r2SCAN meta-GGA run on Y3Mg3CuAgAu [P-6, hexagonal] finished: ⟨q_Bader⟩(Y) = 1.58 e, ⟨q_Bader⟩(Mg) = 1.26 e, ⟨q_Bader⟩(Cu) = -3.13 e, ⟨q_Bader⟩(Ag) = -2.45 e, ⟨q_Bader⟩(Au) = -2.93 e